Simulation summary

## HCl-dosed hydroxylated m-ZrO$_{2}$($\bar{1}$11), 4.5 bridging OH/nm² before dosing and 6.0 HCl/nm² adsorbed, lateral cell area of 1.33 nm²
r2SCAN+rVV10 results
remark: a rebuilt layer, which a real surface needn't reach; from a provisional projection
back-bond strength as mean ICOHP before modification, O–Zr bonds that stay intact at surface O bonding to 1 added H: -4.36 eV
final-state average ICOHP of the unbroken back bonds to Zr of surface O atoms having 1 added H neighbours: -2.93 eV